ZnLuKSe3 (Cmcm, orthorhombic) | G0W0@HSE06 | smallest direct quasiparticle gap from G0W0 on top of HSE06: 3.97 eV | excess of the smallest direct quasiparticle bandgap over the fundamental one in one-shot GW from HSE06: 0.00 eV
S2O6I4Cl4 (P-1) | r2SCAN+D4 | total magnetic moment per atom: 0.0 Bohr magnetons per atom
Ac2NiCoO6 (P4/mmm) | r2SCAN+U | D_calc: 9.25 g/cm³ | energy above the lowest-energy combination of other phases: 6 meV per atom | Fermi-level density of states: 0.09 per eV per atom
potassium hexachlororuthenate(IV) (I4/mmm, tetragonal) | r2SCAN+rVV10 | maximum local magnetic moment: 1.32 Bohr magnetons | J_s: 0.00 T